Calculations on MnAgBr4 (Fdd2) with r2SCAN+U yield a net magnetic moment μ of 0.7 μB per atom.